DFT results

two-atom system of uncharged Mg and Cd in free space, lowest-energy state found, classical scattering from the repulsive branch, Cd incident on Mg at rest, as a function of laboratory energy / scalar-relativistic r2SCAN (remark: not checked against measurements) / nuclear stopping cross section at 563 eV: 607 eV Å² / nuclear stopping cross section at 1688 eV: 1090 eV Å² / nuclear stopping cross section at 5625 eV: 1780 eV Å² / nuclear stopping cross section at 16875 eV: 2550 eV Å²